Calculated properties

| compound | system | method | length of the Zr–F bond formed in the reaction, in the product geometry [Å] |
|---|---|---|---|
| fluorinated monoclinic ZrO2(001), with 7.5 bridging F per nm² | etch step *ZrF2 + HF(g) → *ZrF2-F + H (on 1 O) (HF splitting its H-F bond), 1.07 nm² supercell | r²SCAN+rVV10 | 1.93 |